Computed values

When an F atom (bonded to 2 Hf of the surface; F-surface Hf 2.04 to 2.53 Å) of the adsorbed product of the step WF5* → WF4* + F* (earlier: WF6 dissociates at its bond to F) on clean (-111) face of HfO₂ in the monoclinic phase (surface coverage 0.76 nm⁻²) is calculated with r2SCAN on r2SCAN+rVV10 geometries (remark: the product may have lower forms), the ground-state QTAIM charge of F is -0.76 e, the final-state partial charge on F from Bader analysis, including the charge of the core hole is -0.01 e and the change in adsorbate Bader electron population from the ground state to the core-hole state (overestimates electron transfer) is 0.24.